{"formula": "rhombohedral AuV₆ (101̄0)", "sg": "R3̄, rhombohedral", "case": "slab thickness = 16.1 Å", "xc": "r²SCAN", "density of states within about 0.2 eV of the Fermi level [states/eV per atom]": 1.024}
{"formula": "Zr6FeSb2", "sg": "P31m", "case": "Sc substituting for Zr (14-fold site), 1 in 18", "xc": "MS-PBEl", "density of states within about 0.4 eV of the Fermi level [states/eV per atom]": 0.952}
{"formula": "Zr4CoGa", "sg": "P4/mcc", "case": "neutral Zr-on-Ga antisite, 24-atom cell, from the pure elements", "xc": "HSE06", "remark": "doubtful: it includes the strain energy of another functional's geometry", "formation energy [eV]": 1.98}
{"formula": "LiCaGaN2", "sg": "P21/c", "case": "Co substituting for Li, 12.5% Co", "xc": "PBEsol+DMFT", "largest lasting moment of a d shell in the paramagnet [μB]": 1.868, "largest instantaneous moment of a d shell [μB]": 1.947}
{"formula": "alpha-B", "sg": "R-3m", "case": "Co substituting for B (7-fold site), 1 in 48", "xc": "PBEsol+DMFT", "largest lasting moment of a d shell in the paramagnet [μB]": 0.000, "largest instantaneous moment of a d shell [μB]": 1.325}
{"formula": "tetragonal ZnCdMg₂Se₄ (100)", "sg": "I4̄2m, tetragonal", "case": "slab thickness = 14.8 Å", "xc": "TM", "ionization energy [eV]": 6.06}
{"formula": "tetragonal Al₆CuNi₄Pt", "sg": "P4mm, tetragonal", "case": "V_Ni⁰ center (site 3 of 4), 24-atom cell, chemical potentials of the pure elements", "xc": "r²SCAN", "formation energy [eV]": 1.05}
{"formula": "tetragonal Ga₂Ni₄Sr (101)", "sg": "I4/mcm, tetragonal", "case": "slab thickness = 7.9 Å", "xc": "r2SCAN+rVV10", "density of states within about 0.2 eV of the Fermi level [states/eV per atom]": 0.751}
{"formula": "NpI3", "sg": "P63/m", "case": "(0001) surface, 6.8 Å film", "xc": "optPBE-vdW", "remark": "not the ground state", "computed band gap [eV]": 0.40}
{"formula": "orthorhombic NiPS (110)", "sg": "Pca2₁, orthorhombic", "case": "slab thickness = 7.7 Å", "xc": "BEEF-vdW", "density of states within about 0.2 eV of the Fermi level [states/eV per atom]": 0.437}
{"formula": "monoclinic PbBa₄At₄ (001)", "sg": "C2/m, monoclinic", "case": "slab thickness = 10.6 Å", "xc": "TM", "ionization energy [eV]": 3.25}
{"formula": "Si4Sn3Ge", "sg": "P-43m", "xc": "r²SCAN", "density of states within about 0.4 eV of the Fermi level [states/eV per atom]": 0.019}
{"formula": "rhombohedral Al₃CoTa₂", "sg": "R3̄m, rhombohedral", "case": "Hf_Ta center, 1/8 substitution", "xc": "HSE06", "substitution energy [eV]": 0.00}
{"formula": "tetragonal Ga₃Co₄Ge (110)", "sg": "P4/mmm, tetragonal", "case": "slab thickness = 8.0 Å", "xc": "HSE12", "remark": "doubtful: it includes the strain energy of another functional's geometry", "surface energy [J/m2]": 0.55}
{"formula": "orthorhombic HgAg₂Pd₄", "sg": "Immm, orthorhombic", "xc": "PBEsol", "volume [Å³/atom]": 15.8}
{"formula": "rhombohedral NbLa₂MgO₆ (112̄0)", "sg": "R3̄, rhombohedral", "case": "slab thickness = 11.4 Å", "xc": "PBEsol", "computed smallest direct gap [eV]": 0.335}
{"formula": "tetragonal Pd₄MgSr₂Sb₃", "sg": "P4̄m2, tetragonal", "case": "V_Sb⁰ center (5-fold site), 30-atom cell, chemical potentials of the pure elements", "xc": "LDA", "remark": "doubtful: it includes the strain energy of another functional's geometry", "formation energy [eV]": 3.35}
{"formula": "chalcopyrite AgAlSe2", "sg": "I-42d", "case": "Te substituting for Se, 1 in 16", "xc": "SevenNet-l3i5 (machine-learned potential)", "substitution energy [eV]": 0.61}
{"formula": "orthorhombic Ge₂Si", "sg": "Pmm2, orthorhombic", "case": "Si_Ge⁰ center (site 8 of 8), 48-atom simulation cell, Si-rich chemical potentials", "xc": "r²SCAN", "formation energy [eV]": 0.03}
{"formula": "AgCuAl2S4", "sg": "I-42m", "xc": "PBEsol", "remark": "without LO-TO splitting", "highest zone-center phonon frequency [cm-1]": 445}
{"formula": "trigonal In₂TaTi₃C₂", "sg": "P3m1, trigonal", "xc": "r2SCAN+SOC", "remark": "doubtful: it includes the strain energy of another functional's geometry", "formation energy [eV/atom]": -0.77}
{"formula": "triclinic SnAgFrCl₅F", "sg": "P1, triclinic", "xc": "PBEsol", "shear modulus (Hill average) [GPa]": 4.17, "Young's modulus (Hill average) [GPa]": 11.11, "highest zone-centre vibration of the computed cell [cm⁻¹]": 488.4, "energy of mixing from FrAgSnF6 and FrAgSnCl6 in the P312 structure [meV/atom]": -16.51, "Poisson's ratio (Hill average)": 0.331, "longitudinal speed of sound in a polycrystal [km/s]": 2.073}
{"formula": "tetragonal Sn₂Pb₃S₃Se₂ (110)", "sg": "I4mm, tetragonal", "case": "slab thickness = 11.8 Å", "xc": "GAM", "electron affinity [eV]": 2.87}
{"formula": "wurtzite manganese telluride", "xc": "LDA", "remark": "not the ground state", "net magnetic moment [μB/atom]": 2.45}
{"formula": "trigonal Zn₈Hf₃Sc", "sg": "P3m1, trigonal", "case": "V_Zn⁰ center (site 4 of 4), 36-atom cell, chemical potentials of the pure elements", "xc": "HSE06", "remark": "doubtful: it includes the strain energy of another functional's geometry", "formation energy [eV]": 1.88}
{"formula": "CuNiLaSi₂", "case": "thin film exposing the (100) face, ~8 Å thick, indexed on the ordered crystal's axes, outermost Cu replaced by Zn", "xc": "r²SCAN", "work function [eV]": 3.91}
{"formula": "V5B2Ge", "sg": "Fmmm", "xc": "HSE06", "density of states within about 0.4 eV of the Fermi level [states/eV per atom]": 0.315}
{"formula": "orthorhombic Pd₁₄NbTi", "sg": "Cmmm, orthorhombic", "xc": "r²SCAN", "computed band gap [eV]": 0.00}
{"formula": "tetragonal Pt₉RuMg₂", "sg": "P4/mmm, tetragonal", "case": "Ag_Pt center (site 3 of 4), 1/18 substitution", "xc": "PBEsol", "substitution energy [eV]": 0.58}
{"formula": "cubic niobium (Nb)", "sg": "Fd3̄m, cubic", "xc": "HSEsol", "computed band gap [eV]": 0.00, "experimental value": "Nb (Im-3m): band gap = 0 eV (a metal, no gap)"}
{"formula": "tetragonal Sn₄InAg₁₅", "sg": "P4/mmm, tetragonal", "case": "Sn_Ag⁰ center (site 1 of 6), 40-atom cell, chemical potentials of the pure elements", "xc": "r²SCAN", "remark": "doubtful", "formation energy [eV]": 0.48}
{"formula": "rhombohedral W₂HfC₂", "sg": "R3̄m, rhombohedral", "xc": "HSE06", "density of states within about 0.4 eV of the Fermi level [states/eV per atom]": 0.348}